First-principles data

Compound  Space group  Method  Magnetic moment [μB/atom]
Be3CuMnTi  P6_3mc  r2SCAN  0.33
cryolite-type sodium hexafluoroscandate  -  r2SCAN  0.00
BaCN2  I4/mcm  HSE06  0.00
Cs2NaLuH6  Fm-3m  PBE  0.00